Calculated properties

tetragonal Zr-Ag compound Zr₄Ag₃ (I4/mmm) was studied in EAM (force field), where its compression modulus equals 112 GPa.
a rhombohedral Co-Pd-Ni compound Co₃Pd₃Ni(112̄0) slab (R3m) (thickness t = 6.5 Å) was studied in GGA-PBEsol, where its vacuum work function equals 4.63 eV.
A neutral indium vacancy (V_In) (6-fold site) in trigonal In-Au-Pd-Sn compound In₃Au₃PdSn₂ (P3m1) (cell size N_atoms = 36) was studied in HSE, where its D(E) averaged from about 0.4 eV below to about 0.4 eV above EF equals 0.319 states/eV per atom.
The (010) surface of Pd6AuZn2 (Fmmm) (10.9 Å film) was studied in vdW-DF3-opt1, where its vacuum work function equals 5.21 eV.
A substitutional cadmium impurity at the copper site (Cd_Cu) (site 1 of 3) in orthorhombic La-Au-Cu-Sn compound La₂AuCu₄Sn₃ (C222) (1/12 substitution) was studied in HSE (remark: doubtful: it includes the strain energy of another functional's geometry), where its energy of substitution equals 0.23 eV.
Within r²SCAN, the (001) surface of TaPt (Pmma) (10.0 Å film) is found to have a vacuum work function of 4.07 eV.
Within HISS, the (110) surface of Sr3CaS4 (P4/mmm) (11.8 Å film) is found to have a calculated band gap of 3.98 eV.
A neutral oxygen vacancy (V_O) (site 3 of 4) in monoclinic Lu₂ZnO₄ (lutetium zinc oxide) (C2/m) (cell size N_atoms = 28) was studied in r²SCAN, where its calculated largest spacing between adjacent energy levels near the Fermi level equals 2.573 eV and its calculated energy gap between occupied and unoccupied states equals 2.573 eV.
Within MVS, a neutral Hf vacancy (site 4 of 4) in Hf8Al4CN3 (P-3m1) (48-atom cell) is found to have a D(E) averaged from about 0.4 eV below to about 0.4 eV above EF of 0.311 states/eV per atom.
A neutral Se vacancy (site 1 of 4) in CdZn4Se4Te (Cm) (30-atom cell) was studied in SCAN+rVV10, where its net magnetic moment of the simulation cell (spin only) equals 0.000 Bohr magnetons and its max. atomic spin moment ms equals 0.000 Bohr magnetons.
Within BEEF-vdW, a substitutional cadmium impurity at the vanadium site (Cd_V) in 1T-vanadium disulfide (1/9 substitution) (remark: doubtful: it relaxed to a cell whose proportions differ from the given one's by over 8%) is found to have a D(E) averaged from about 0.4 eV below to about 0.4 eV above EF of 0.680 states/eV per atom, a spin polarization near the Fermi level of 40.26 %, a net magnetic moment of the simulation cell (spin only) of 5.186 Bohr magnetons and a max. atomic spin moment ms of 0.841 Bohr magnetons.
The (010) surface of Cu2GeS3 (Imm2) (11.0 Å film) was studied in SG4 (remark: doubtful: it includes the strain energy of another functional's geometry), where its E_surf equals 0.31 J/m2.
Within DFT-LDA, hexagonal CeNiAs (cerium nickel arsenide) (P6̄m2) is found to have a D(E) averaged from about 0.4 eV below to about 0.4 eV above EF of 2.683 states/eV per atom, a spin polarization near the Fermi level of 22.90 % and a max. atomic spin moment ms of 0.260 Bohr magnetons.
Pb substituting for Al in Ti3ZnAl2 (P4/mmm) (1 in 18) was studied in r²SCAN, where its D(E) averaged from about 0.4 eV below to about 0.4 eV above EF equals 0.831 states/eV per atom.
Within HSE, Ti2NbCo (Cmmm) is found to have a calculated band gap of 0.00 eV.
rhombohedral Mg₂Cd₂Se₃Te (R3m) was studied in HISS, where its calculated largest spacing between adjacent energy levels near the Fermi level equals 1.702 eV and its calculated energy gap between occupied and unoccupied states equals 1.702 eV.
Within GGA-PBEsol, neutral hydrogen at an interstitial site (Hᵢ) in rhombohedral KGdTe₂ (potassium gadolinium telluride) (R3̄m) (cell size N_atoms = 28) is found to have a net magnetic moment of the simulation cell (spin only) of 48 Bohr magnetons and a max. atomic spin moment ms of 6.940 Bohr magnetons.
a tetragonal Co-Cu compound CoCu₂(0 0 1) slab (I4/mmm) (thickness t = 11.0 Å) was studied in GGA-PBEsol, where its vacuum work function equals 4.71 eV.
Within PET-OMat-S (machine-learned potential), a tetragonal Zr-V-Ga compound ZrV₂Ga₄(1 0 1) slab (I4/mmm) (thickness t = 12.0 Å) is found to have an E_surf of 1.41 J/m2.
Within rev-vdW-DF2, a substitutional antimony impurity at the germanium site (Sb_Ge) in A15 Mo₃Ge (1/8 substitution) is found to have a D(E) averaged from about 0.4 eV below to about 0.4 eV above EF of 0.527 states/eV per atom.
Within SCAN, tetragonal Rh-Cu-Al compound Rh₃CuAl₂ (P4/mmm) is found to have a D(E) averaged from about 0.4 eV below to about 0.4 eV above EF of 0.547 states/eV per atom.
Within GGA-PBEsol, a monoclinic InGa₂P₂Sb(0 1 0) slab (Cm) (thickness t = 4.1 Å) is found to have a conduction band minimum below the vacuum level of 3.69 eV.
Within r2SCAN-L, a substitutional gold impurity at the titanium site (Au_Ti) in LiNbO3-type magnesium titanate (R3c) (1/8 substitution) is found to have a net magnetic moment of the simulation cell (spin only) of 1 Bohr magnetons and a max. atomic spin moment ms of 0.379 Bohr magnetons.
Within BLYP, monoclinic copper germanium telluride (Cu₂GeTe₃) (Cm) is found to have a cell volume per atom of 30.6 Å3/atom.